Calculated properties

Formula; Case; Functional; Remark; ΔE_ads relative to the clean surface (positive = weaker adsorption) [eV]
SiH₃ on Mo(321) with 3.0 preadsorbed (CH₃)₃CN per nm²; surface cell area 1.67 nm²; RPBE//rev-vdW-DF2; "the same calculation in rev-vdW-DF2 missed its lab check on clean surfaces; the layer has a lower arrangement that the search missed; the search may have missed a lower arrangement of the layer; the clean surface's cell may differ in width"; 0.17